At the r²SCAN level, hexagonal Sn4Mn6ScGe2 in P6/mmm, #191 shows a DOS(EF) of 0.55 per eV per atom.
At the r²SCAN level, tetragonal CuPd2Nb3 in P4/mmm, #123 shows a minimum Nb–Cu interatomic distance of 2.75 angstrom, a Nb–Nb nearest-neighbor distance of 2.78 angstrom and a Pd–Pd nearest-neighbor distance of 2.78 angstrom.
According to r²SCAN+U+rVV10, trigonal CrCaKCl6 in P-31c, #163 has an EFG Vzz (K) of -0.50 ×10²¹ V/m², an electric field gradient asymmetry η at the potassium nucleus of 0.00, an abs(CQ) for K of 0.724 MHz, a frequency of the uppermost K NQR line of 0.362 MHz, an EFG Vzz (Ca) of 1.44 ×10²¹ V/m² and an electric field gradient asymmetry η at the calcium nucleus of 0.00.
According to r²SCAN shifted to the HSE06 gap, Li3Tb2SbS6 in C2/m has a n(589 nm, E ⊥ ab) of 2.69, an index of refraction along b at a wavelength of 589 nm of 2.92 and a n (E ∥ a, λ = 589 nm) of 2.92.
According to r²SCAN, tetragonal PdLaGeSi2 in I4mm, #107 has a reflectivity (450 nm) of 54 %, a reflectivity (550 nm) of 55 %, a reflectivity (633 nm) of 58 % and a reflectivity (650 nm) of 57 %.
At the r²SCAN level, monoclinic FeZr3Si3 in C2/m, #12 shows a mean Bader basin volume V_Bader of Zr of 14.9 Å³, a mean Bader basin volume V_Bader of Fe of 13.8 Å³ and a mean Bader basin volume V_Bader of Si of 19.4 Å³.
At the r²SCAN level, tetragonal Ni2TaB2 in I4/mmm, #139 shows a shear modulus of elasticity of 184 GPa, a modulus of elasticity in tension of 458 GPa, a Poisson's ratio of 0.24, a D_calc of 11.1 g/cc, a modulus of hydrostatic compression of 298 GPa and a universal anisotropy index A^U of 0.18.
According to r²SCAN+U+rVV10, CsCa3Cu4Cl12 in R32 has a net magnetization of 0.05 μB/atom.
At the r²SCAN+U level, cubic NpCoBa2O6 in Fm-3m, #225 shows an EFG Vzz (Ba) of 0.37 ×10²¹ V/m², an electric field gradient asymmetry η at the barium nucleus of 0.00, an abs(CQ) for Ba of 2.09 MHz, a frequency of the uppermost Ba NQR line of 1.04 MHz, an EFG Vzz (Co) of 9.87 ×10²¹ V/m² and an electric field gradient asymmetry η at the cobalt nucleus of 0.00.
According to r²SCAN+rVV10 shifted to the HSE06 gap, RbAg2IrCl6 in R-3 has an ordinary-ray index of refraction at a wavelength of 589 nm of 1.90 and a refractive index for 589 nm light polarised parallel to the c-axis of 1.83.
According to r²SCAN+rVV10, monoclinic ScCd2NaCl8 in P2/m, #10 has an energy above the ground-state hull of 26 meV per atom, an E_coh per atom of 3.43 eV atom⁻¹ and a D_calc of 3.31 g/cc.
According to r²SCAN+U, monoclinic VCsF5 in C2/c, #15 has a Cs 5p electron count per atom (filled states) of 6.0, a centre of gravity of the occupied Cs 5p states with respect to the top of the valence band of -6.02 eV, a V 3d electron count per atom (filled states) of 2.7, a centre of gravity of the occupied V 3d states with respect to the top of the valence band of -3.92 eV, a F 2p electron count per atom (filled states) of 5.6 and a centre of gravity of the occupied F 2p states with respect to the top of the valence band of -3.84 eV.
At the r²SCAN level, hexagonal SrK6O4 in P63mc, #186 shows a K 3p electron count per atom (filled states) of 6.0, a centre of gravity of the occupied K 3p states with respect to the top of the valence band of -13.30 eV, an O 2p electron count per atom (filled states) of 5.4 and a centre of gravity of the occupied O 2p states with respect to the top of the valence band of -0.40 eV.
According to r²SCAN+rVV10, orthorhombic Ba2GeS4 in Ama2, #40 has a centre of gravity of the occupied S 3p states with respect to the top of the valence band of -1.36 eV.
At the r²SCAN level, trigonal SnInPt4Ba2 in P-3m1, #164 shows a volume per atom of 25.9 Å³/atom.
According to r²SCAN, hexagonal In3CuCa3Si2 in P-62m, #189 has a Si 3p electron count per atom (filled states) of 3.5 and a silicon 3p band centre (filled states only, Fermi level at zero) of -2.29 eV.
According to r²SCAN, NaV(NH3)O3 in P63 has an abs(CQ) for V of 9.71 MHz, a frequency of the uppermost V NQR line of 2.08 MHz, an EFG Vzz (O) of 3.84 ×10²¹ V/m², an electric field gradient asymmetry η at the oxygen nucleus of 0.66, an abs(CQ) for O of 2.38 MHz and a frequency of the uppermost O NQR line of 0.666 MHz.
At the r²SCAN level, cubic HfCa6O8 in Fm-3m, #225 shows an E_form of -3.35 eV atom⁻¹.
At the r²SCAN+rVV10 level, tetragonal CeCs2S2Cl2 in I4/mmm, #139 shows a minimum Ce–S interatomic distance of 2.65 angstrom, a minimum Ce–Cl interatomic distance of 2.76 angstrom and a minimum Cs–Cl interatomic distance of 3.47 angstrom.
According to r²SCAN+rVV10, trigonal Fr6OTe2 in P-3m1, #164 has a minimum Fr–O interatomic distance of 2.90 angstrom and a minimum Fr–Te interatomic distance of 3.94 angstrom.
At the r²SCAN level, orthorhombic SnGaY2Ge in Pmmn, #59 shows an Y 4d PDOS at EF (states/eV/Y atom) of 0.65, a Ga 4s PDOS at EF (states/eV/Ga atom) of 0.026, a Ga 4p PDOS at EF (states/eV/Ga atom) of 0.29, a Sn 5s PDOS at EF (states/eV/Sn atom) of 0.050, a Sn 5p PDOS at EF (states/eV/Sn atom) of 0.19 and a Ge 4s PDOS at EF (states/eV/Ge atom) of 0.025.
At the r²SCAN level, Li2Pd3O4 in Immm shows an electron effective mass mn* (density of states) of 5.8 mₑ, an electron effective density of states (Nc) at room temperature of 3.5e+20 per cm³, an energy separation to the next conduction band of 0.25 eV, a hole eff. mass of 0.72 mₑ, a hole DOS mass mdh of 2.3 mₑ and a valence band effective density of states Nv at room temperature of 9e+19 per cm³.
At the r²SCAN level, orthorhombic PtCdMgO4 in Imma, #74 shows an electron effective mass along a of 0.43 mₑ, a me* along c of 0.44 mₑ and an electron effective mass along b of 0.61 mₑ.
According to r²SCAN, monoclinic EuC2 in C2/c, #15 has a Eu 5d PDOS at EF (states/eV/Eu atom) of 0.057, a Eu 4f PDOS at EF (states/eV/Eu atom) of 1.76 and a C 2p PDOS at EF (states/eV/C atom) of 0.030.